DFT results

211 MAX phase Ta2AlC, at 10 GPa / r2SCAN meta-GGA / density of states N(E) averaged over approximately EF ± 0.2 eV 0.291 states/eV per atom